Within HSE06 hybrid DFT, Cs3ErTe3 (space group C2/m) (remark: 4f levels left out) is found to have a calculated band gap of 2.90 eV.